Calculated properties

According to HSE06 ΔSCF on r2SCAN+rVV10 geometries, a surface Ga atom (bonded to 3 N, and to F of the adsorbate; 0.1 Å below the adsorbate-free surface's top heavy atom) beside intact adsorbed BF3 on clean (10-10) surface of GaN (adsorption density 1.01 nm⁻²) (remark: its lab check passed, but had no case like this; partly dissociated, with a bond stretched by over 18%) has a ΔBE(Ga 2p3/2) vs. the substrate peak of 0.52 eV.

According to HSE06 ΔSCF on r2SCAN+rVV10 geometries, a surface Ga atom (bonded to 3 O, and to N of the adsorbate; 0.2 Å below the adsorbate-free surface's top heavy atom; one of 2 alike) beside the adsorbed product of the step Hf(NMe2)4 → Hf(NMe2)3* + NMe2* on pristine β-Ga2O3(010) (adsorption density 0.73 nm⁻²) (remark: its lab check passed, but had no case like this; the surface is metastable, as it has a lower form; the product may have lower forms) has a ΔBE(Ga 2p3/2) vs. the substrate peak of 0.10 eV.

At the r2SCAN ΔSCF on r2SCAN+rVV10 geometries level, a Ga atom (bonded to 3 Br, and to O of the surface) of intact adsorbed GaBr3 on low-cristobalite SiO2 (101) facet terminated by single silanols at 4.9/nm² (adsorption density 0.61 nm⁻²) (remark: not checked against measurements) shows an E_B(Ga 2p3/2) − E_B(Ga 2p3/2 of Ga bonded to 3 Br in gas-phase GaBr3) of -1.36 eV, a Ga 2p3/2 binding-energy shift excluding final-state relaxation, relative to Ga coordinated to 3 Br in gaseous GaBr3 of -0.82 eV and a Ga 2p3/2 final-state shift (screening part only) vs. Ga bonded to 3 Br in GaBr3(g) of -0.54 eV.

According to r2SCAN ΔSCF on r2SCAN+rVV10 geometries, a surface Ga atom (bonded to 3 As, and to O of the adsorbate; 0.6 Å below the adsorbate-free surface's top heavy atom) beside intact adsorbed H2O2 on clean (110) surface of In0.5Ga0.5As (adsorption density 0.69 nm⁻²) (remark: its lab check passed, but had no case like this; the alloy is an ordered stand-in; at best metastable, as a reacted form is lower) has a ΔBE(Ga 2p3/2) vs. the substrate peak of 0.15 eV, a Ga 2p3/2 BE shift from the substrate line (initial-state part only) of -0.15 eV and a relaxation contribution to the Ga 2p3/2 chemical shift with respect to the substrate peak of 0.30 eV.

According to r2SCAN ΔSCF on r2SCAN+rVV10 geometries, a surface Ga atom (bonded to 3 As, and to S of the adsorbate; 0.4 Å below the adsorbate-free surface's top heavy atom) beside intact adsorbed H2S on clean (110) surface of GaAs (adsorption density 0.74 nm⁻²) (remark: its lab check passed, but had no case like this) has a ΔBE(Ga 2p3/2) vs. the substrate peak of 0.11 eV, a Ga 2p3/2 BE shift from the substrate line (initial-state part only) of -0.12 eV and a relaxation contribution to the Ga 2p3/2 chemical shift with respect to the substrate peak of 0.23 eV.

According to r2SCAN ΔSCF on r2SCAN+rVV10 geometries, a Ga atom (bonded to 3 N, and to O of the surface) of intact adsorbed Ga(NMe2)3 on amorphous InGaZnO4 with 6.9 OH per nm² (coverage 0.86 per nm²) (remark: its lab check passed, but had no case like this; one small patch, and a learned potential made the glass; the surface is metastable, as it has a lower form; a bond of the surface opens) has a ΔBE(Ga 2p3/2) vs. the substrate peak of 0.26 eV, a Ga 2p3/2 BE shift from the substrate line (initial-state part only) of 0.26 eV and a relaxation contribution to the Ga 2p3/2 chemical shift with respect to the substrate peak of 0.00 eV.